Computed values

[DFT (r2SCAN)] Si: silicon with 1 F, 3 Si and 1 H added, in charge state +2, structure 0fe618: E_rel (start = 0) = -0.31 eV